| Formula | Space group | System | Functional | Density of states within about 0.2 eV of the Fermi level [states/eV per atom] |
|---|---|---|---|---|
| YP(001) | No. 225 | 22.4 Å thick | DFT (PBE) | 0.098 |